3C-SiC in No. 216, Hf at the C position (HfC), uncharged defect, hafnium relaxed away from the ideal site, effectively an interstitial with an adjacent vacancy
functional: r2SCAN + T-matrix and Boltzmann transport
remark: this method missed its lab check; may not be converged in the phonon mesh
critical defect density n_c for a 10% loss of lattice thermal conductivity (LTC) at 300 K: 1.4e+18 cm^-3
critical defect density n_c for a 50% loss of lattice thermal conductivity (LTC) at 300 K: 2.2e+19 cm^-3

wurtzite AlN in No. 186, interstitial Cl (Clᵢ), q = +1, without phonon-carrier scattering, orientational average
functional: PBEsol (partly with r2SCAN force constants) + T-matrix and Boltzmann transport
remark: the same calculation in r2SCAN missed its lab check on dopants that give free carriers; the defect's scattering is probably a little low
critical defect density n_c for a 10% loss of lattice thermal conductivity (LTC) at 300 K: 4.1e+18 cm^-3
critical defect density n_c for a 50% loss of lattice thermal conductivity (LTC) at 300 K: 5.8e+19 cm^-3

C in No. 227, Pt on a lattice site (PtC), charge state -1, 3 unpaired electrons, free-carrier scattering neglected
functional: HSE06 (partly with r2SCAN force constants) + T-matrix and Boltzmann transport
remark: the same calculation in r2SCAN missed its lab check on dopants that give free carriers; leaves out scattering by the defect's spin or reorientation; from a small supercell, whose images affect the defect strongly
critical defect density n_c for a 10% loss of lattice thermal conductivity (LTC) at 300 K: 1.1e+18 cm^-3
critical defect density n_c for a 50% loss of lattice thermal conductivity (LTC) at 300 K: 1.6e+19 cm^-3